Simulation summary

| compound | symmetry | system | functional | remark | result |
|---|---|---|---|---|---|
| layered hexagonal GaN co-doped with 8.33 cat% Ca and 8.33 cat% Zr, held flat | - | clamped to the wurtzite phase's (0001) plane at 0% biaxial strain, one quasi-random Ga40Ca4Zr4N48 cell | HSE06 on r2SCAN+rVV10 geometries | not checked against measurements | valence band maximum relative to that of the wurtzite film, aligned at the anions 0.40 eV; conduction band offset (this phase's CBM minus the wurtzite film's, aligned on the anions) 0.19 eV |
| wurtzite Zn₀.₆₇Mg₀.₃₃O(0001) film sandwiched between Hf-terminated HfN(111) electrodes under short-circuit conditions | - | 8 cation planes thick, ordered alloy with zigzag chains of the rarer cation, rock-salt HfN strained to fit the film, single domain, at the interface that the polarization points toward | r2SCAN+rVV10 | not checked against measurements; an interface reacted | surface density of contacts between the film's Mg and the electrode's Hf 11.0 per nm²; length of the shortest contact between magnesium in the film and hafnium in the electrode 3.72 Å; average Mg(film)–Hf(electrode) bond length 3.72 Å |
| a-SiO₂ terminated by OH at an areal density of 4.1 nm⁻² | - | band of the bend of OH bonded to Si (mixed with the motion of the slab's own bonds; the higher in wavenumber of 2 such; one mode per cell) at the reacting site before the step O-H* + SiH2I2 → O-SiH2I* + HI, 1.5 nm² cell | r2SCAN+rVV10 | not checked against measurements; one small patch, and a learned potential made the glass; less sure, as it couples to atoms that were held | per-cell infrared absorption intensity for light polarized normal to the surface 79 km/mol |
| amorphous Al2O3 on amorphous InGaZn4O7 | - | O atom (bonded to 3 Zn at 1.96 to 2.04 Å and 1 In at 2.14 Å; 2.9 Å from the defect's centre; 2.8 Å into the amorphous InGaZn4O7 from the interface) at an O vacancy with added N (charge 0; spin moment 1 μB; 2.2 Å into the amorphous InGaZn4O7 from the interface) in a stack | HSE06 | one small model of the interface | ground-state intrinsic atomic orbital (IAO) charge on the oxygen atom -1.23 e |
| Si₃N₄/Al₀.₂₅Ga₀.₇₅N structure with polar interfaces | - | Ga dangling bond (backed by three N) (charge +1; 1.1 Å into the Al0.25Ga0.75N from the interface at the metal face (0001) of Al0.25Ga0.75N; nearest its centre are Ga at 0.0 Å, N at 1.9 Å and N at 1.9 Å) in a stack | PBEsol on HSE06 geometries | atoms' shifts narrowly missed their lab check; one small model of the interface | initial-state Ga 2p XPS shift produced by the defect at a single atomic site 0.0 Å from its center 1.22 eV; defect-induced ΔEB(N 1s) (initial state, one atom 1.9 Å from the defect center, 3rd highest of 3 distinct values there) 0.69 eV; defect-induced initial-state N 1s binding-energy shift for one atom 1.9 Å from the defect center (2nd highest value among 3 site types at that distance) 0.76 eV; defect-induced chemical shift of the nitrogen 1s binding energy (initial state, one atom, highest value among 3 environments at 1.9 Å from the defect centre) 0.87 eV; initial-state N 1s XPS shift produced by the defect at a single atomic site 2.6 Å from its center 0.64 eV; initial-state Al 2p XPS shift produced by the defect at a single atomic site 2.8 Å from its center 0.46 eV |
| Ga-site Sn with added H close to the a-HfO₂/a-InGaZnO₄ interface | - | 2.4 Å into the amorphous InGaZnO4 from interface 2 | r²SCAN | one site in one model; not checked against measurements | ΔE_pass relative to H₂ molecules, EF at mid-gap of a-InGaZnO₄ (negative = exothermic) -1.44 eV |
| 4H-SiC | P63mc | Re on Si's site, 4H polytype, hexagonal (h) Si site, charge +1, 2 unpaired electrons, no free-carrier scattering, 1e20 defects/cm³ | PBEsol (partly with r2SCAN force constants) + T-matrix and Boltzmann transport | the same calculation in r2SCAN missed its lab check on dopants that give free carriers; leaves out scattering by the defect's spin or reorientation; from a small supercell, whose images affect the defect strongly | mean phonon-defect scattering rate τ⁻¹ at 2 THz from the mass perturbation VM alone 4.4 ns⁻¹; mean phonon-defect scattering rate τ⁻¹ at 3 THz from the mass perturbation VM alone 61 ns⁻¹; mean phonon-defect scattering rate τ⁻¹ at 4 THz from the mass perturbation VM alone 740 ns⁻¹; mean phonon-defect scattering rate τ⁻¹ at 6 THz from the mass perturbation VM alone 120 ns⁻¹; mean phonon-defect scattering rate τ⁻¹ at 8 THz from the mass perturbation VM alone 61 ns⁻¹; mean phonon-defect scattering rate τ⁻¹ at 12 THz from the mass perturbation VM alone 67 ns⁻¹ |
| the aqueous cleavage of the Si-O bond of Si(NH2)2(OH)-OSiH3 (a cluster model of silicon oxynitride) by HF with H3PO4 | - | 3 further explicit waters, etchant at 1 mol/L, its parts already together, associative path | LC-ωPBE-D3(BJ)/SMD//B3LYP-D4 | this method missed its lab check; the change with temperature is unreliable; probably overstates the barrier, as another protonated group would leave first | base-10 logarithm of the per-bond Eyring rate in s⁻¹ at 80 °C and a pre-associated etchant concentration of 1 mol L⁻¹ 2.3; base-10 logarithm of the per-bond Eyring rate in s⁻¹ at 160 °C and a pre-associated etchant concentration of 1 mol L⁻¹ 4.2 |
| Ti₂CN | I4₁/amd | vacancy-mediated In diffusion on the Ti sublattice, an ordered alloy | r²SCAN | this method missed its lab check | extrinsic diffusion activation energy (fixed vacancy concentration) 4.12 eV |
| CH₃CH(CH₃)OH adsorbed on the Mo(110) surface precovered with 2.9 × 10^14 (CH₃)₃CN/cm² | - | 1.75 nm² cell | rev-vdW-DF2 | - | Bader net charge Q_ads -0.06 e; work function shift upon adsorption -0.26 eV; upper end of the adsorbate's harmonic vibrational spectrum 3351 1/cm |
| Mn-substituted SiGe (F-43m, Ge-site dopant fraction 6.25%, dopant concentration 1.5×10²¹ cm⁻³) | - | ordered alloy, periodic array of neutral dopants, at the undoped r2SCAN lattice, no spin-orbit coupling | r²SCAN | not checked against measurements; its carriers are neither clearly free nor bound; the valence band edge is ill-defined | calculated majority-spin in-gap impurity band centroid above the valence band edge 0.27 eV; calculated lower edge of the majority-spin in-gap impurity band relative to the VBM -0.06 eV; calculated top of the majority-spin in-gap impurity band relative to the VBM 0.81 eV; occupation of the spin-up (majority) impurity band in the bandgap 10 %; Mn character of the majority-spin in-gap impurity band 26 %; combined contribution of the sites adjacent to the Mn dopant to the spin-majority defect band in the gap 25 % |
| TiAl₃ | I4/mmm | D022 structure, in shear on (010) along [100], other stresses relaxed | r²SCAN | - | modulus of rigidity at low strain 140 GPa |
| zinc-blende GaAs | F-43m | Zn on Ga's site next to a vacancy of As, net spin 1 μB at charge +1 and 0 μB at charge 0, in a metastable form at charge 0 | HSE06 | one charge is never the lowest (negative U); one vibration describes it poorly; from an extrapolated curve; such values missed their lab check | electron–phonon coupling strength (Huang–Rhys factor) in charge state +1, from the geometry of charge state 0 70 |
| rock salt ZnO with Y on 4.17% of the cation sites and compensating vacancies on 2.08% of the cation sites | - | stress-free, one quasi-random Zn45Y2O48 cell | r²SCAN | the same calculation in HSE06 missed its lab check | calculated E_gap (counting any defect levels) 1.61 eV |
| zincite (ZnO) | - | Au on the Zn site, in its lowest form at each charge | r²SCAN | not checked against measurements | ΔV_rel (q = +1, EF = EV) 12.3 Å^3; relaxation volume for q = +1, EF at the CBM 13.9 Å^3; change in formation energy per unit tensile biaxial strain in the (001) plane for charge state +1 with the Fermi level at the valence band maximum -236 meV/%; strain derivative of the defect formation energy for uniaxial stress along [100] (tensile strain positive), charge state +1, EF at the VBM, minimum over defect orientations -112 meV/%; upper limit over orientations of the formation energy vs. tensile strain slope, uniaxial stress along [100], charge +1, Fermi energy at the valence band edge -37 meV/% |
| bare (0001) face of Ru | - | one impact of a neutral 25 eV H atom, incident along the normal, on a line that passes 0.77 Å from Ru at the top and 1.30 Å from Ru 2.0 Å below the top, slab at 0 K, at the moment of the greatest force on the projectile | PBEsol on r2SCAN geometries | not checked against measurements; one trajectory, not a mean; leaves out the loss to the electrons, which may be larger | relative potential energy (reference: substrate at rest, projectile far from the surface) 18.37 eV |
| amorphous In-Ga-Zn-O (In:Ga:Zn = 1:3:6) | - | Zn atom (bonded to 4 O; 2.86 Å from the defect) at an O vacancy (charge +2; the missing O was bonded to 1 Ga and 2 Zn; nearest metals Zn at 2.3 Å, Zn at 2.4 Å, Zn at 2.9 Å, Ga at 3.0 Å and Ga at 3.1 Å) | HSE06 on r2SCAN geometries | such values missed their lab check; a learned potential made the glass; includes a lasting rearrangement of the glass | ⁶⁷Zn NMR quadrupolar coupling parameter C_Q 30.6 MHz |
| gaseous Al2(C11H23NO3)2(Me)2 in the saturated vapor over solid Al2(C11H23NO3)2(Me)2 (C11H23NO3 has SMILES COCCN(CC(C)(C)[O-])CC(C)(C)[O-]) | - | molecular crystal, space group P-1, 1 formula unit per primitive cell | PBE0-D4//rev-vdW-DF2 | the same calculation in rev-vdW-DF2 missed its lab check on differences between like compounds; melting and decomposition are ignored; this method overstates metal-organics' vapor pressures, on average over tenfold | vapor mole fraction yi at P_sat = 1 Torr 1 |
| *CHOH → *HCO + *H on the Si/Ti-terminated Ti₅Si₃(0001) facet | - | - | RPBE//rev-vdW-DF2 | not checked against measurements; the program warned about an electronic state | energy change of the surface reaction, each species adsorbed on its own -2.03 eV |
| Si | Fd3̄m | interstitial beryllium atom at a 30° Shockley partial dislocation, Burgers vector 1/6⟨112⟩, line along ⟨110⟩, glide plane (111), core structure: glide set, with its core atoms paired along the line, one defect per 15.4 Å of line | dielectric-dependent r2SCAN hybrid on r2SCAN geometries | the same calculation in r2SCAN missed its lab check | defect–dislocation binding energy at midgap EF, q = 0 at the core and q = +1 in the bulk, positive for attraction 0.93 eV |
| a-Ga₂O₃ with interstitial H | - | 180-atom sample no. 3 | HSE06 (relaxed in HSE06) | a learned potential made the glass; the activation energy is too high, to judge by measurements | effective long-range hopping barrier with the deepest site as energy zero, charge +1 1.05 eV |
| HfO₂ (polar orthorhombic, No. 29) doped with Al and Ta on 6.25% and 6.25% of the cation sites respectively | - | (001) film at 0% biaxial strain, one quasi-random Hf28Al2Ta2O64 cell, uniform polarization reversal with the polar and spacer layers swapping roles | r2SCAN+rVV10 | this method missed its lab check; real films switch at far lower fields | Ec (intrinsic, max. path slope, forward) 20.7 MV/cm; backward-switching intrinsic Ec, from the steepest gradient of the energy–polarization path 18.7 MV/cm |
| Au_1 on Ag(100) | - | - | PBEsol | the same calculation in r2SCAN+rVV10 missed its lab check on barriers | lowest hopping diffusion barrier 0.680 eV; adatom–surface atom exchange barrier, Eex 0.642 eV |
| gas-phase ionizing electron–Mn(O₂CH)₂ collision yielding Mn(O₂CH) + O₂CH⁺ + 2e (fragment ion rearranged) | - | - | CCSD(T)//ωB97X-D3(BJ) | not checked against measurements | 0 K thermochemical limit for the reaction 12.53 eV |
| zinc-blende InP | F4̄3m | Be-Mg pair (Be_In–Mg_In), charge 0, Cs symmetry | HSE06 at r2SCAN's lattice | the defect has a further local mode, which wasn't calculated; further local modes may be missing | ⟨d(Be–P)⟩ (defect Be, 4 neighbors, 64-site cell, 1 k-point) 2.205 Å; ⟨d(Mg–P)⟩ (defect Mg, 3 neighbors, 64-site cell, 1 k-point) 2.480 Å |
| the reaction WO2Cl2* → WOCl2* + O* on Si-terminated tetragonal WSi2(112) precovered with 14.5 Si per nm² | - | 1.24 nm² cell | RPBE//rev-vdW-DF2 | the saddle has no imaginary mode on a rigid slab; the search may have missed a lower arrangement of the layer; the saddle is mainly another motion than the bond's breaking | transition-state energy relative to the gas-phase reactant -0.12 eV; change in transition-state energy from the clean surface, with both energies relative to the gas 0.16 eV |
| amorphous In-Ga-Zn-O (In:Ga:Zn = 3:2:1) | - | Ga atom (bonded to 5 O at 1.91 to 1.98 Å), defect-free, quenched sample 3 | r²SCAN | such values missed their lab check; a learned potential made the glass | ⁷¹Ga quadrupole coupling constant (C_Q) 24.8 MHz; electric-field-gradient (EFG) asymmetry η 0.42 |
| unsupported 4-cation-layer (101) slab cleaved from ferroelectric o-Hf₀.₅Zr₀.₅O₂ (Pca21) | - | polar axis c, Hf and Zr in alternate planes, with 1 × (F⁻ added on the positive face and O replaced by F on the negative face) per 37 Å² cell | PBEsol on r2SCAN+rVV10 geometries | not checked against measurements; the bare film is only metastable | energy change relative to the clean slab per surface charge pair added, with HF uptake and H₂O release (negative if favourable) -3.390 eV |
| ferroelectric LiTaO3 | R3c | interstitial Au, with the pure elements as reservoirs | HSE06 | a lower state may be missing; the guest may have taken a host atom's site; not checked against measurements | defect formation enthalpy with the Fermi energy at midgap 3.72 eV; ground-state defect charge for EF − EV = Eg/2 1 e; defect formation energy at the valence band maximum (q = +4) -5.11 eV; defect formation energy at the valence band maximum (q = +3) -3.28 eV; defect formation energy at the valence band maximum (q = +1) 1.01 eV; defect formation energy at the valence band maximum (q = 0) 6.10 eV |
| SiO₂ on Si₀.₇₅Ge₀.₂₅(001) pseudomorphic to Si | - | Si dangling bond (backed by two Si and one Ge, a model of the Pb1 centre) near the interface, 1.0 Å into the Si0.75Ge0.25 from interface 1, total charge 0, reaction: Si-F + H2O → Si-OH + HF | HISS | one path at one site in one model; not checked against measurements | relative energy of the initial configuration (zero: neutral passivated defect alone + gaseous H₂O) -0.04 eV; final-state energy minus the summed energies of the separate neutral passivated site and gas-phase H₂O molecule 0.37 eV |
| Al(111) (clean) | - | gain peak (mostly the antisymmetric deformation of CH3 bonded to N; the higher in wavenumber of 2 such) in the infrared difference spectrum (after less before, reacting groups only, field normal to the surface, 20 cm-1 line width) of the step SiMe3(NMe2) → SiMe3* + NMe2*, 1.1 nm² cell | r2SCAN+rVV10 | such values missed their lab check in r2SCAN+rVV10; the product may have lower forms | vibrational frequency in the harmonic approximation 1496 1/cm |
| LaCl₃ (101̄0) | - | reaction La* + 3 Cl* + 2 HBr(g) → La vacancy + LaClBr2(g) + 2 HCl(g) at a top La atom (originally bonded to 8 Cl), 1.96 nm² cell | r2SCAN+rVV10 | this method missed its lab check on which materials etch | overall reaction energy, normalized per atom removed 4.81 eV |